Computed values

formula  system  functional  remark  binding energy E_b of the carbon 1s level with respect to the vacuum level of the surface without adsorbates (calibrated to one measured line) [eV]
OH-terminated α-cristobalite SiO2(101) bearing 4.9 single Si–OH groups per square nanometer  C atom (in a molecule with no bond to the surface; bonded to O and 3 C) of intact adsorbed tBuOH, coverage 0.61 per nm²  PBEsol ΔSCF on r²SCAN+rVV10 geometries  its lab check passed, but had no case like this  292.54
monoclinic HfO2(-111) hydroxylated to 2.3 bridged and 2.3 terminal OH groups/nm²  C atom (in C12H30N4W; bonded to 3 H and C; 2.4 Å above the adsorbate-free surface's top heavy atom; one of 3 alike) of reacted W(NtBu)2(NMe2)2 (turned into C12H31N4OW (with OH from the slab, on Hf and O)), coverage 0.57 per nm²  r²SCAN ΔSCF on r²SCAN+rVV10 geometries  its lab check passed, but had no case like this; other products may be lower  289.30